SiO₂/Si(001) (model 3), Si dangling bond (backed by three Si, a model of the Pb1 centre) (charge +1; 1.4 Å into the Si from the interface; nearest its centre are Si at 0.0 Å, Si at 2.3 Å and Si at 2.3 Å) in a stack
functional: PBEsol on HSE06 geometries
remark: atoms' shifts narrowly missed their lab check; one small model of the interface
defect-induced Si 2p core-level binding-energy shift without final-state effects, for an individual atom 3.3 Å from the defect centre: 0.51 eV
mean initial-state O 1s core-level shift (CLS) in binding energy due to the defect for 2 atoms at 3.3 Å from its centre: 0.48 eV
defect-induced O 1s core-level binding-energy shift without final-state effects, for an individual atom 3.6 Å from the defect centre: 0.40 eV
defect-induced Si 2p core-level binding-energy shift without final-state effects, for an individual atom 3.7 Å from the defect centre: 0.35 eV
defect-induced Si 2p core-level binding-energy shift without final-state effects, for an individual atom 3.8 Å from the defect centre: 0.39 eV
defect-induced O 1s core-level binding-energy shift without final-state effects, for an individual atom 3.8 Å from the defect centre: 0.35 eV